Formula & System & Theory & Remark & co-adsorption energy of the two reactant molecules (negative if bound) [eV] & Energy of reaction for infinitely separated reactants and products [eV] & E(adsorbed products) − E(separated reactants) [eV] & Energy required to desorb the volatile reaction product [eV] \\
\hline
OH-terminated SiO2(101) (α-cristobalite, single silanols, 4.9 OH nm⁻²) & etch step (*O)3SnF + HF(g) + H2O(g) → (*O)2SnF2···*OH + H2O(g) (HF adding across the Sn-O back bond, with H2O as the proton's relay; Sn in place of the reacting Si atom), 1.63 nm² supercell & HSE06-D3(BJ)//r2SCAN+rVV10 with a ωB97M-V cluster correction & not checked against measurements & -1.66 & -0.78 & -1.51 & 0.73 \\